{"formula": "amorphous mixed oxide of indium, gallium and zinc in the atomic proportions 2:1:1", "case": "H atom (of a hydroxyl; nearest O at 0.997 and 1.78 Å; its O has In at 2.10 Å (which has 5 O), In at 2.17 Å (5 O), In at 2.27 Å (6 O)) at interstitial H (charge +1; as a hydroxyl; nearest metals In at 2.4 Å, In at 2.5 Å, Ga at 2.6 Å, In at 2.8 Å and In at 3.0 Å)", "xc": "LAK on r2SCAN geometries", "remark": "such values missed their lab check, which had only other elements; a learned potential made the glass", "quadrupole coupling C_Q of ²H [MHz]": 0.199, "field-gradient asymmetry η": 0.10}
{"formula": "amorphous InGaZnO4", "case": "H atom (of a hydroxyl; nearest O at 0.978 and 2.00 Å; its O has Zn at 1.99 Å (which has 4 O), In at 2.18 Å (6 O), Zn at 2.31 Å (5 O)) at interstitial H (charge +1; as a hydroxyl; nearest metals Zn at 2.3 Å, In at 2.5 Å, Zn at 2.6 Å, Ga at 2.6 Å and Zn at 2.8 Å)", "xc": "HSE06 on r2SCAN geometries", "remark": "such values missed their lab check, which had only other elements; a learned potential made the glass", "quadrupole coupling C_Q of ²H [MHz]": 0.256, "field-gradient asymmetry η": 0.05}
{"formula": "amorphous mixed oxide of indium, gallium and zinc in the atomic proportions 1:3:2", "case": "H atom (neighbours Zn at 1.63 Å (which has 3 O), Ga at 1.80 Å (4 O); nearest O at 2.51 and 2.52 Å) at interstitial H (charge -1; as H on metal; nearest metals Zn at 1.6 Å, Ga at 1.8 Å, Zn at 2.8 Å, Zn at 2.9 Å and Ga at 2.9 Å)", "xc": "LAK on r2SCAN geometries", "remark": "such values missed their lab check, which had only other elements; a learned potential made the glass; usually not the lowest form at this charge", "quadrupole coupling C_Q of ²H [MHz]": 0.068, "field-gradient asymmetry η": 0.32}
{"formula": "amorphous mixed oxide of indium, gallium and zinc in the atomic proportions 1:1:4", "case": "H atom (of a hydroxyl; nearest O at 0.979 and 1.72 Å; its O has Zn at 1.96 Å (which has 4 O), Zn at 1.99 Å (5 O), In at 2.21 Å (4 O)) at interstitial H (charge -1; as a hydroxyl; nearest metals Zn at 2.4 Å, Zn at 2.6 Å, Zn at 2.6 Å, Ga at 2.7 Å and In at 2.7 Å)", "xc": "LAK on r2SCAN geometries", "remark": "such values missed their lab check, which had only other elements; a learned potential made the glass; the structure isn't a minimum in HSE06; it may ionize in a larger cell; metals trap two of the electrons, and in HSE06 such forms are almost never as stable as charge +1", "quadrupole coupling C_Q of ²H [MHz]": 0.238, "field-gradient asymmetry η": 0.03}
{"formula": "a-InZnO (In:Zn = 1:2)", "case": "H atom (neighbours Zn at 1.78 Å (which has 3 O), In at 1.93 Å (4 O), In at 2.17 Å (5 O); nearest O at 2.75 and 2.77 Å) at an O vacancy holding two H (charge 0; as two H on metals; the missing O was bonded to 2 In and 2 Zn; nearest metals Zn at 1.9 Å, In at 2.1 Å, In at 2.2 Å, Zn at 3.0 Å and Zn at 3.3 Å)", "xc": "r2SCAN", "remark": "such values missed their lab check, which had only other elements; a learned potential made the glass", "quadrupole coupling C_Q of ²H [MHz]": 0.041, "field-gradient asymmetry η": 0.84}
{"formula": "amorphous mixed oxide of indium, gallium and zinc in the atomic proportions 1:1:2", "case": "H atom (of a hydroxyl; nearest O at 0.983 and 1.86 Å; its O has Ga at 1.88 Å (which has 4 O), Zn at 1.99 Å (3 O)) at an O vacancy holding two H (charge +2; as one H on metal and a hydroxyl; the missing O was bonded to 2 In and 2 Zn; nearest metals Zn at 1.8 Å, In at 2.1 Å, In at 2.4 Å, Zn at 3.0 Å and Ga at 3.4 Å)", "xc": "LAK on r2SCAN geometries", "remark": "such values missed their lab check, which had only other elements; a learned potential made the glass", "quadrupole coupling C_Q of ²H [MHz]": 0.241, "field-gradient asymmetry η": 0.07}
{"formula": "amorphous In₂O₃ (a-In₂O₃)", "case": "H atom (neighbours In at 1.98 Å (which has 5 O), In at 2.18 Å (5 O); nearest O at 2.75 and 2.85 Å) at an O vacancy holding one H (charge +1; as H on metal; the missing O was bonded to 3 In; nearest metals In at 2.0 Å, In at 2.2 Å, In at 2.5 Å, In at 3.2 Å and In at 3.7 Å)", "xc": "r2SCAN", "remark": "such values missed their lab check, which had only other elements; a learned potential made the glass", "quadrupole coupling C_Q of ²H [MHz]": 0.026, "field-gradient asymmetry η": 0.85}
{"formula": "a-InGaO (In:Ga = 1:2)", "case": "H atom (neighbours In at 1.90 Å (which has 6 O), In at 1.98 Å (4 O), In at 2.45 Å (5 O); nearest O at 2.39 and 2.57 Å) at an O vacancy holding one H (charge +1; as H on metal; the missing O was bonded to 4 In; nearest metals In at 2.1 Å, In at 2.2 Å, In at 2.3 Å, Ga at 3.3 Å and In at 3.6 Å)", "xc": "LAK on r2SCAN geometries", "remark": "such values missed their lab check, which had only other elements; a learned potential made the glass", "quadrupole coupling C_Q of ²H [MHz]": 0.052, "field-gradient asymmetry η": 0.20}
{"formula": "a-InGaO (In:Ga = 3:1)", "case": "H atom (neighbours Ga at 1.76 Å (which has 2 O), In at 2.05 Å (5 O); nearest O at 2.72 and 2.77 Å) at an O vacancy holding one H (charge -1; as H on metal; the missing O was bonded to 3 In and 1 Ga; nearest metals In at 2.1 Å, Ga at 2.2 Å, In at 2.5 Å, In at 2.7 Å and In at 3.7 Å)", "xc": "HSE06 on r2SCAN geometries", "remark": "such values missed their lab check, which had only other elements; a learned potential made the glass; it may ionize in a larger cell; metals trap two of the electrons, and in HSE06 such forms are almost never as stable as charge +1", "quadrupole coupling C_Q of ²H [MHz]": 0.055, "field-gradient asymmetry η": 0.11}
{"formula": "amorphous In-Ga-Zn oxide (In:Ga:Zn = 10:1:1)", "case": "H atom (of a hydroxyl; nearest O at 0.992 and 1.85 Å; its O has Zn at 1.97 Å (which has 4 O), In at 2.28 Å (6 O), In at 2.45 Å (6 O)) at interstitial H (charge -1; as a hydroxyl; nearest metals In at 2.6 Å, Zn at 2.6 Å, In at 2.7 Å, In at 2.8 Å and Zn at 2.9 Å)", "xc": "HSE06 on r2SCAN geometries", "remark": "such values missed their lab check, which had only other elements; a learned potential made the glass; it may ionize in a larger cell; metals trap two of the electrons, and in HSE06 such forms are almost never as stable as charge +1", "quadrupole coupling C_Q of ²H [MHz]": 0.216, "field-gradient asymmetry η": 0.03}
{"formula": "amorphous mixed oxide of indium, gallium and zinc in the atomic proportions 1:3:6", "case": "H atom (neighbours In at 1.72 Å (which has 4 O); nearest O at 2.47 and 2.56 Å) at an O vacancy holding two H (charge 0; as two H on metals; the missing O was bonded to 1 In, 1 Ga and 2 Zn; nearest metals Ga at 1.8 Å, Zn at 1.8 Å, Zn at 2.5 Å, In at 2.9 Å and Zn at 3.5 Å)", "xc": "HSE06 on r2SCAN geometries", "remark": "such values missed their lab check, which had only other elements; a learned potential made the glass; includes a lasting rearrangement of the glass", "quadrupole coupling C_Q of ²H [MHz]": 0.063, "field-gradient asymmetry η": 0.03}
{"formula": "amorphous In-Zn oxide (In:Zn = 1:3)", "case": "H atom (of a hydroxyl; nearest O at 1.006 and 1.67 Å; its O has Zn at 1.97 Å (which has 4 O), Zn at 2.07 Å (4 O), Zn at 2.15 Å (4 O)) at interstitial H (charge +1; as a hydroxyl; nearest metals Zn at 2.4 Å, Zn at 2.5 Å, Zn at 2.6 Å, In at 2.7 Å and Zn at 2.8 Å)", "xc": "LAK on r2SCAN geometries", "remark": "such values missed their lab check, which had only other elements; a learned potential made the glass; includes a lasting rearrangement of the glass", "quadrupole coupling C_Q of ²H [MHz]": 0.178, "field-gradient asymmetry η": 0.07}
{"formula": "amorphous mixed oxide of indium, gallium and zinc in the atomic proportions 2:3:1", "case": "H atom (of a hydroxyl; nearest O at 0.983 and 1.90 Å; its O has Ga at 1.91 Å (which has 4 O), Ga at 1.98 Å (5 O), In at 2.50 Å (6 O)) at interstitial H (charge +1; as a hydroxyl; nearest metals Ga at 2.4 Å, Ga at 2.5 Å, Ga at 2.8 Å, Ga at 2.8 Å and In at 3.2 Å)", "xc": "LAK on r2SCAN geometries", "remark": "such values missed their lab check, which had only other elements; a learned potential made the glass", "quadrupole coupling C_Q of ²H [MHz]": 0.236, "field-gradient asymmetry η": 0.09}
{"formula": "a-GaZnO (Ga:Zn = 1:2)", "case": "H atom (of a hydroxyl; nearest O at 0.969 and 2.31 Å; its O has Ga at 1.92 Å (which has 4 O), Zn at 1.98 Å (4 O)) at interstitial H (charge -1; as a hydroxyl; nearest metals Ga at 2.3 Å, Zn at 2.4 Å, Ga at 2.7 Å, Ga at 2.8 Å and Zn at 2.9 Å)", "xc": "LAK on r2SCAN geometries", "remark": "such values missed their lab check, which had only other elements; a learned potential made the glass; metals trap two of the electrons, and in HSE06 such forms are almost never as stable as charge +1", "quadrupole coupling C_Q of ²H [MHz]": 0.288, "field-gradient asymmetry η": 0.06}
{"formula": "amorphous In-Ga-Zn oxide (In:Ga:Zn = 5:1:3)", "case": "H atom (neighbours Ga at 1.73 Å (which has 4 O), In at 2.24 Å (5 O), In at 2.34 Å (5 O); nearest O at 2.59 and 2.67 Å) at an O vacancy holding two H (charge +2; as one H on metal and a hydroxyl; the missing O was bonded to 3 In and 1 Ga; nearest metals Ga at 1.8 Å, In at 2.3 Å, In at 2.3 Å, In at 2.3 Å and In at 3.5 Å)", "xc": "HSE06 on r2SCAN geometries", "remark": "such values missed their lab check, which had only other elements; a learned potential made the glass", "quadrupole coupling C_Q of ²H [MHz]": 0.048, "field-gradient asymmetry η": 0.21}
{"formula": "a-InZnO (In:Zn = 2:1)", "case": "H atom (neighbours In at 1.92 Å (which has 4 O), In at 2.02 Å (4 O); nearest O at 2.67 and 2.75 Å) at an O vacancy holding one H (charge -1; as H on metal; the missing O was bonded to 3 In; nearest metals In at 2.0 Å, In at 2.0 Å, In at 2.2 Å, In at 3.3 Å and In at 3.8 Å)", "xc": "r2SCAN", "remark": "such values missed their lab check, which had only other elements; a learned potential made the glass; the structure isn't a minimum in HSE06; it may ionize in a larger cell; metals trap two of the electrons, and in HSE06 such forms are almost never as stable as charge +1; includes a lasting rearrangement of the glass", "quadrupole coupling C_Q of ²H [MHz]": 0.056, "field-gradient asymmetry η": 0.10}